Computed values

Compound & Space group & Case & Method & Remark & Result \\
\hline
Ti$_{2}$AlN & P6$_{3}$/mmc & H at a vacancy trap on the N sublattice, hydrogen with 6 Ti in its first coordination shell & r2SCAN+rVV10 on rescaled r2SCAN geometries & not checked against measurements & binding energy of interstitial H to the vacancy (positive if they attract, without zero-point energy) 0.95 eV; binding energy of interstitial H to the vacancy (positive if they attract, with zero-point energy from r2SCAN) 0.98 eV \\
Ni$_{3}$Al & Pm-3m & H at a vacancy trap on the Ni sublattice, hydrogen with 5 Ni in its first coordination shell & PBEsol on rescaled r2SCAN geometries & not checked against measurements; run without spin, though r2SCAN would give the crystal moments & binding energy of interstitial H to the vacancy (positive if they attract, without zero-point energy) 0.24 eV; binding energy of interstitial H to the vacancy (positive if they attract, with zero-point energy from r2SCAN) 0.24 eV \\
W & Im-3m & one hydrogen atom captured by a single vacancy, hydrogen with 5 W in its first coordination shell & r²SCAN & it has a very soft mode at the vacancy, so its vibrations are rough & binding energy of interstitial H to the vacancy (positive if they attract, with zero-point energy) 1.42 eV \\
TaB$_{2}$ & P6/mmm & H at a vacancy trap on the B sublattice, H with 3 Ta and 4 B neighbors & PBEsol on rescaled r2SCAN geometries & not checked against measurements; the real crystal is probably full of vacancies, unlike this ideal one & binding energy of interstitial H to the vacancy (positive if they attract, without zero-point energy) 1.59 eV; binding energy of interstitial H to the vacancy (positive if they attract, with zero-point energy from r2SCAN) 1.60 eV \\
NbN & P-6m2 & H at a vacancy trap on the Nb sublattice, H with 2 Nb and 4 N neighbors & RPBE on rescaled r2SCAN geometries & not checked against measurements & binding energy of interstitial H to the vacancy (positive if they attract, without zero-point energy) 0.67 eV; binding energy of interstitial H to the vacancy (positive if they attract, with zero-point energy from r2SCAN) 0.71 eV \\
V$_{2}$AlC & P6$_{3}$/mmc & H at a vacancy trap on the C sublattice, hydrogen with 6 V in its first coordination shell & r²SCAN & not checked against measurements & binding energy of interstitial H to the vacancy (positive if they attract, without zero-point energy) 1.21 eV; binding energy of interstitial H to the vacancy (positive if they attract, with zero-point energy) 1.21 eV \\
ScAl & Pm-3m & H at a vacancy trap on the Al sublattice, H with 1 Al and 4 Sc neighbors & r²SCAN & not checked against measurements & binding energy of interstitial H to the vacancy (positive if they attract, without zero-point energy) 0.67 eV; binding energy of interstitial H to the vacancy (positive if they attract, with zero-point energy) 0.65 eV \\
RhSi & Pnma & H at a vacancy trap on the Si sublattice, hydrogen with 3 Rh in its first coordination shell & PBEsol on rescaled r2SCAN geometries & not checked against measurements & binding energy of interstitial H to the vacancy (positive if they attract, without zero-point energy) 1.14 eV; binding energy of interstitial H to the vacancy (positive if they attract, with zero-point energy from r2SCAN) 1.14 eV \\
TiAl$_{3}$ & I4/mmm & H at a vacancy trap on the Al sublattice, most stable Al vacancy site, H with 2 Ti and 2 Al neighbors & r²SCAN & not checked against measurements & binding energy of interstitial H to the vacancy (positive if they attract, without zero-point energy) 0.51 eV; binding energy of interstitial H to the vacancy (positive if they attract, with zero-point energy) 0.54 eV \\
RuAl & Pm-3m & H trapped at a vacancy of Al, H next to 1 Ru and 1 Al, one Ru atom moved from its own site to a site of Al & RPBE on rescaled r2SCAN geometries & not checked against measurements; the lone vacancy reconstructs, with one Ru atom moved from its own site to a site of Al & binding energy of interstitial H to the vacancy (positive if they attract, without zero-point energy) 0.55 eV; binding energy of interstitial H to the vacancy (positive if they attract, with zero-point energy from r2SCAN) 0.61 eV \\
Ni$_{2}$Al$_{3}$ & P-3m1 & H at a vacancy trap on the Ni sublattice, hydrogen with 2 Al in its first coordination shell & PBEsol on rescaled r2SCAN geometries & not checked against measurements & binding energy of interstitial H to the vacancy (positive if they attract, without zero-point energy) 0.22 eV; binding energy of interstitial H to the vacancy (positive if they attract, with zero-point energy from r2SCAN) 0.26 eV \\
Mo$_{3}$Si & Pm-3n & H at a vacancy trap on the Mo sublattice, H with 3 Mo and 1 Si neighbors & PBEsol on rescaled r2SCAN geometries & not checked against measurements & binding energy of interstitial H to the vacancy (positive if they attract, without zero-point energy) 1.05 eV; binding energy of interstitial H to the vacancy (positive if they attract, with zero-point energy from r2SCAN) 1.11 eV \\
Mo & Im-3m & one hydrogen atom captured by a single vacancy, hydrogen with 5 Mo in its first coordination shell & r²SCAN & - & binding energy of interstitial H to the vacancy (positive if they attract, without zero-point energy) 1.04 eV; binding energy of interstitial H to the vacancy (positive if they attract, with zero-point energy) 1.17 eV \\
NiSi & Pnma & H at a vacancy trap on the Ni sublattice, H with 1 Ni and 1 Si neighbors & r²SCAN & not checked against measurements & binding energy of interstitial H to the vacancy (positive if they attract, without zero-point energy) 0.35 eV; binding energy of interstitial H to the vacancy (positive if they attract, with zero-point energy) 0.33 eV \\
TiAlN2 & I41/amd & H trapped at a vacancy of N, H next to 3 Ti and 3 Al & RPBE on rescaled r2SCAN geometries & not checked against measurements & binding energy of interstitial H to the vacancy (positive if they attract, without zero-point energy) 2.35 eV; binding energy of interstitial H to the vacancy (positive if they attract, with zero-point energy from r2SCAN) 2.48 eV \\
Ta$_{2}$N & P-31m & H at a vacancy trap on the N sublattice, minimum-energy V_N site, H neighbors: 6 Ta & RPBE on rescaled r2SCAN geometries & not checked against measurements & binding energy of interstitial H to the vacancy (positive if they attract, without zero-point energy) 0.61 eV; binding energy of interstitial H to the vacancy (positive if they attract, with zero-point energy from r2SCAN) 0.61 eV \\